Calculated properties

Task: estimate the r2SCAN result for Ca2Pd3PtSn4 (P-4m2).
Answer: CIELAB lightness L* 84, CIELAB a* -1, CIELAB b* 19 and C* 19

Task: estimate the r2SCAN result for IrPd₂Zn₅ (I4/mmm).
Answer: CIELAB lightness L* 81, CIELAB a* 0.00, CIELAB b* 12 and C* 12

Task: estimate the r2SCAN result for La₃Pt₂Al₄ (C2/m).
Answer: CIELAB lightness L* 79, CIELAB a* -1, CIELAB b* 4 and C* 4

Task: estimate the r2SCAN result for TaVPt₂ (P4/mmm).
Answer: CIELAB lightness L* 81, CIELAB a* -1, CIELAB b* 4 and C* 4

Task: estimate the r2SCAN result for Co2Ni3 (R-3m).
Answer: CIELAB lightness L* 84, CIELAB a* 2, CIELAB b* -1 and C* 2

Q: What does r2SCAN give for Ho₆Ni₂Ga (Immm)?
A: The CIELAB lightness L* is 79, the CIELAB a* is 1, the CIELAB b* is 5 and the C* is 5.

Task: estimate the r2SCAN result for SrLaB₁₂ (P4/mmm).
Answer: CIELAB lightness L* 57, CIELAB a* -9, CIELAB b* -7 and C* 11

Q: What does r2SCAN give for Zr₅Ru₃ (P4/mmm)?
A: The CIELAB lightness L* is 79, the CIELAB a* is -1, the CIELAB b* is -1 and the C* is 2.

Q: What does r2SCAN give for Ca₂GeN₂ (P4₂/mbc)?
A: The CIELAB lightness L* is 52, the CIELAB a* is 0.00, the CIELAB b* is -5 and the C* is 5.

Task: estimate the r2SCAN result for RhIrB (P2₁/m).
Answer: CIELAB lightness L* 82, CIELAB a* -1, CIELAB b* 8 and C* 8

Q: What does r2SCAN give for SrAu₆Ga (R3̄m)?
A: The CIELAB lightness L* is 84, the CIELAB a* is -2, the CIELAB b* is 4 and the C* is 4.

Task: estimate the r2SCAN result for CaRh₂Ga₃ (Cmcm).
Answer: CIELAB lightness L* 79, CIELAB a* -2, CIELAB b* 12 and C* 12

Q: What does r2SCAN+rVV10 give for SrPtSb (P6₃/mmc)?
A: The CIELAB lightness L* is 73, the CIELAB a* is 11, the CIELAB b* is 10 and the C* is 15.

Task: estimate the r2SCAN+rVV10 result for BaSn₆Bi₂ (C2/m).
Answer: CIELAB lightness L* 85, CIELAB a* 0.00, CIELAB b* 0.00 and C* 0.00

Q: What does r2SCAN give for ScPtGe (P6₃mc)?
A: The CIELAB lightness L* is 73, the CIELAB a* is -3, the CIELAB b* is -2 and the C* is 4.

Q: What does r2SCAN give for YZnIn (P6₃mc)?
A: The CIELAB lightness L* is 77, the CIELAB a* is 3, the CIELAB b* is 5 and the C* is 6.

Q: What does r2SCAN give for RhZn₅ (P6̄2m)?
A: The CIELAB lightness L* is 78, the CIELAB a* is 6, the CIELAB b* is 8 and the C* is 10.

Q: What does r2SCAN give for IrAl₃ (P4₂/mnm)?
A: The CIELAB lightness L* is 77, the CIELAB a* is 1, the CIELAB b* is -2 and the C* is 2.

Task: estimate the r2SCAN result for BaPd₄Au₈ (I4/mmm).
Answer: CIELAB lightness L* 76, CIELAB a* 1, CIELAB b* 4 and C* 4

Task: estimate the r2SCAN result for Y3Cu4In7 (C2/m).
Answer: CIELAB lightness L* 79, CIELAB a* 3, CIELAB b* 3 and C* 4

Q: What does r2SCAN give for Hf₂RhIr (Cmcm)?
A: The CIELAB lightness L* is 75, the CIELAB a* is 1, the CIELAB b* is 5 and the C* is 5.

Task: estimate the r2SCAN result for VMnCoIr (Pmmm).
Answer: CIELAB lightness L* 81, CIELAB a* -2, CIELAB b* 0.00 and C* 2

Task: estimate the r2SCAN+rVV10 result for Pd₂PtSe₆ (C2/m).
Answer: CIELAB lightness L* 76, CIELAB a* 2, CIELAB b* -2 and C* 3

Q: What does r2SCAN give for Ca₂Rh₅Si₄ (Fmmm)?
A: The CIELAB lightness L* is 77, the CIELAB a* is 1, the CIELAB b* is 5 and the C* is 5.

Q: What does r2SCAN give for ordered Hf₀.₂₅Zr₀.₇₅Al₂ (R3m)?
A: The CIELAB lightness L* is 80, the CIELAB a* is -1, the CIELAB b* is 2 and the C* is 2.

Q: What does r2SCAN give for Ag2RuO4 (C2/m)?
A: The CIELAB lightness L* is 69, the CIELAB a* is -4, the CIELAB b* is 13 and the C* is 14.

Q: What does r2SCAN give for PtSbS (P2₁3)?
A: The CIELAB lightness L* is 69, the CIELAB a* is -5, the CIELAB b* is -2 and the C* is 5.

Task: estimate the r2SCAN result for CaPd₂Si₂ (P4/nmm).
Answer: CIELAB lightness L* 86, CIELAB a* -2, CIELAB b* 13 and C* 13

Q: What does r2SCAN give for Sc₂Mg₃Cu₂ (Cmmm)?
A: The CIELAB lightness L* is 87, the CIELAB a* is 0.00, the CIELAB b* is 9 and the C* is 9.

Q: What does r2SCAN give for Sr3Rh7Ga2 (R-3m)?
A: The CIELAB lightness L* is 84, the CIELAB a* is 0.00, the CIELAB b* is 5 and the C* is 5.

Task: estimate the r2SCAN result for Mg₃Pd₃In₂ (Immm).
Answer: CIELAB lightness L* 88, CIELAB a* 0.00, CIELAB b* 3 and C* 3

Task: estimate the r2SCAN+rVV10 result for Sc5Bi4Te (I4/m).
Answer: CIELAB lightness L* 72, CIELAB a* 0.00, CIELAB b* -1 and C* 1